Calculated properties

PET-OMat-S+D3(BJ) (machine-learned potential) run on Cu4In4S4SeTe3 (P1) finished: bulk modulus = 59 GPa
r²SCAN run on NbAu2Zn3 (P4/mmm), neutral Zn vacancy (next to 8 Au and 4 Zn), 24-atom cell finished: mean outward shift of the defect site's first shell of neighbours = -0.022 Å, largest shift of a host atom = 0.036 Å
BEEF-vdW run on Na2ZnGe2S6 (Cc), Hg substituting for Na (6-fold site), 1 in 8 finished: net spin moment of the cell = 0.998 μB, largest spin moment on one atom = 0.310 μB
HSE12s run on As3GaIn3N(010) (Cm), 6.0-Å-thick slab finished: electron affinity = 4.28 eV
SG4 run on L10 RhV, Cd_Rh center, on 1 of 16 sublattice sites (remark: doubtful: it includes the strain energy of another functional's geometry) finished: substitution energy = 1.55 eV
r²SCAN+rVV10 run on Cu3Pt3Ti2(10-10) (R32), 6.1-Å-thick slab finished: density of states within about 0.2 eV of the Fermi level = 0.705 states/eV per atom
HSE run on SrTa2O6 (Pnma) finished: theoretical widest gap near the Fermi level = 4.830 eV, theoretical gap between filled and empty levels = 4.830 eV; vs measured: band gap 4.4 eV (orthorhombic)
r²SCAN run on AgLaZn2 (Fm-3m), Al_Zn center, on 1 of 16 sublattice sites finished: lattice constant a = 6.921 Å, mean distance from the doped site to its 8 nearest neighbours = 2.995 Å, change in volume per atom = 0.228 %
r²SCAN run on Ca2Ge3Pt (P6/mmm), Al_Ge center, on 1 of 12 sublattice sites finished: lattice constant a = 8.474 Å, lattice constant c = 4.239 Å, mean distance from the doped site to its 3 nearest neighbours = 2.425 Å, change in volume per atom = 0.705 %
r²SCAN run on AgCrSe3Sr (P21/m), neutral Se_Ag center, 24-atom simulation cell (remark: doubtful: the moment doesn't fit the electron count, so bands are partly filled on this k-mesh) finished: net spin moment of the cell = 12.33 μB, largest spin moment on one atom = 3.213 μB
HISS run on SeSn4Te3 (Pm-3m) finished: volume = 30.7 Å³/atom
HSEsol run on Ga4Mg3Zn (P-1), neutral Zn_Ga center, 32-atom simulation cell finished: density of states within about 0.4 eV of the Fermi level = 0.295 states/eV per atom
r²SCAN run on Cl5NiRb2(100) (I4mm), 14.1-Å-thick slab finished: ionization energy = 6.83 eV
GGA-PBEsol run on monoclinic EuO4P, neutral Vac_O center (site 2 of 4), 24-atom simulation cell finished: density of states within about 0.4 eV of the Fermi level = 1.363 states/eV per atom, spin polarisation near the Fermi level = 99.64 %, net spin moment of the cell = 26 μB, largest spin moment on one atom = 6.300 μB
HSE run on NiP2Y(100) (I-4m2), 7.5-Å-thick slab finished: density of states within about 0.2 eV of the Fermi level = 0.400 states/eV per atom
HSE run on Nb2Pd9Pt (P4/mmm) finished: density of states within about 0.4 eV of the Fermi level = 0.307 states/eV per atom